Compound; Space group; Theory; Remark; Magnetic moment per atom [Bohr magnetons per atom]
BaY3InSi2; No. 47; r²SCAN; the magnetic order is undecided; 0.00
ScIrSbTe5; No. 129; r2SCAN+rVV10; -; 0.00
lead titanate (PbTiO3); No. 13; r²SCAN; -; 0.00
NiTaO4; No. 109; HSE06; -; 0.17
Zr5Al3C2; No. 194; r²SCAN; -; 0.00
AlBN2; No. 122; r²SCAN; -; 0.00
Pr2Cd3Sb4; No. 11; r2SCAN+rVV10; 4f moments left out; 0.00
AgMn3F8; No. 2; r2SCAN+U; -; 0.00